According to HSE, Al_{Hg} in HgB4O7 [Pmn2_1] (sublattice concentration 1/4) has a calculated width of the largest electronic gap close to EF of 2.407 eV and a calculated energy gap between occupied and unoccupied states of 0.000 eV.
According to r²SCAN+rVV10, the (0 1 0) surface of Nb2WRuO8 [Cmmm] (3.4 Å thick) (remark: doubtful: a missing or small moment may come from starting with too little spin, or none) has a workfunction of 6.6 eV.
According to HSE, the (311) surface of Au [Im-3m] (6.4 Å film) (remark: doubtful: it includes the strain energy of another functional's geometry) has a surface formation energy of 0.9 J/m2. In experiments on Au (fcc, Fm-3m), the mean surface energy is 1.4 J/m².
According to MACE-MPA-0 (machine-learned potential), Mg2Ge2S3Te3 [Cm] (remark: doubtful: it relaxed to a cell whose proportions differ from the given one's by over 8%) has a bulk modulus B of 25 GPa.